Calculated properties

Formula, Case, Method, Remark, Result
the reaction CH2C(O)CHC(CH)O* + O* → CH2C(O)CHC(C)O* + OH* on Ru(0001), -, harmonic transition-state theory on rev-vdW-DF2, this method missed its lab check on barriers, "log10 of the forward rate constant in s⁻¹ (200 °C, per site at unit coverages) -1.6; log10 of the forward rate constant in s⁻¹ (300 °C, per site at unit coverages) 1.0; log10 of the forward rate constant in s⁻¹ (400 °C, per site at unit coverages) 2.8; log10 of the backward rate constant in s⁻¹ (300 °C, per site at unit coverages) 5.2"
HF(ads) → F(ads) + H(ads) on Mo(321) with 10.8 F atoms per nm² preadsorbed, in-plane cell area 1.11 nm², harmonic transition-state theory on optB88-vdW//rev-vdW-DF2, "the same calculation in rev-vdW-DF2 missed its lab check on clean surfaces' barriers; the barrier may be too high, as the path starts above the reactants' lowest state", "log10 of the forward rate constant in s⁻¹ (200 °C) 6.2; log10 of the forward rate constant in s⁻¹ (300 °C) 7.3; log10 of the forward rate constant in s⁻¹ (400 °C) 8.0; log10 of the backward rate constant in s⁻¹ (300 °C, per site at unit coverages) 2.2; log10 of the reaction probability per collision from the gas (300 °C, if the layer doesn't block it) -4.9"
reaction Ir(CH2CHCH2)2* + O* → Ir(CH2CHCH2)(CH2CHCH)* + OH* on the Ir(111) surface, -, harmonic transition-state theory on RPBE//rev-vdW-DF2, "the barrier may be far too high, as the path may not begin at the reactant's lowest pose", "log10 of the forward rate constant in s⁻¹ (200 °C, per site at unit coverages) 1.3; log10 of the forward rate constant in s⁻¹ (300 °C, per site at unit coverages) 3.5; log10 of the forward rate constant in s⁻¹ (400 °C, per site at unit coverages) 4.9; log10 of the backward rate constant in s⁻¹ (300 °C, per site at unit coverages) 2.9"
the reaction RhCl(PF3)2* → RhCl(PF3)* + PF3* on Rh(111) precovered with 2.5 Cl per nm², 1.57 nm² cell, harmonic transition-state theory on optB88-vdW//rev-vdW-DF2, "the same calculation in rev-vdW-DF2 missed its lab check on clean surfaces' barriers; it may split as it lands; no saddle, as the path falls straight to the products; may be too fast, as any rise to the separated fragments isn't counted", log10 of the forward rate constant in s⁻¹ (200 °C) 12.3; log10 of the forward rate constant in s⁻¹ (300 °C) 12.3; log10 of the forward rate constant in s⁻¹ (400 °C) 12.3